Simulation summary

PBE run on orthorhombic Sc3W2NiSi3 (Amm2) finished: net magnetic moment μ = 0.0 μ_B/atom